Calculated properties

crystal; symmetry; functional; result
Bi2SeS2; #166; r2SCAN shifted to the HSE06 gap+SOC; "calculated onset above band gap 0.16 eV; onset of direct absorption at 10 per μm 1.56 eV; direct absorption at 589 nm 35 per μm; efficiency of an ideal solar cell 0.5 μm thick by direct absorption 19.4 %"
U(BH4)4; #63; HSE06; calculated least direct gap 3.07 eV
Cs2NiPu3O12; #166; r2SCAN; "energy above hull 42 meV/atom; cohesive energy 5.09 eV/atom; density 6.83 g/cm³; formation energy with spin-orbit coupling -2.411 eV/atom"
Sr2TaMoO6; #225; r2SCAN; mean spins with what they induce (Mo) 2.78 μB